## Cd1 Cu2 Se1 Sn1 Te3 (#40)
HSE06 hybrid DFT results
remark: doubtful: it includes the strain energy of another functional's geometry
formation energy: -0.37 eV per atom

## Ge2SnS3 (Pmmn)
PET-OMAD-S (machine-learned potential) results
formation energy: -0.33 eV per atom

## Al4 N1 P2 Sb1 (#6)
r2SCAN meta-GGA results
formation energy: -0.49 eV per atom

## Hf1 Mn4 W1 (#216)
GGA-PBEsol results
formation energy: -0.16 eV per atom